DFT results

| Compound | Space group | System | expt. | Theory | Remark | Phonon-limited resistivity along the c axis at 300 K [μΩ·cm] | λep |
|---|---|---|---|---|---|---|---|
| fcc calcium | No. 225 | +2% biaxial strain in the (111) plane | unstrained Ca (fcc, Fm-3m): resistivity = 3.6 μΩ cm (295 K) | DFT (PBEsol) | doubtful | 9.300 | 0.138 |